First-principles data

Si-site Ta at the (113) twin boundary in the C54 phase of TiSi2, most stable site, one solute atom per 0.72 nm², with a the shortest axis and c the longest
functional: DFT-r2SCAN
distance from the Ta solute to the nearest Si atom: 2.65 angstrom
distance from the Ta solute to the nearest Ti atom: 2.78 angstrom
Bader charge of solute Ta: 0.67 e
Ta solute Voronoi volume: 15.7 Å³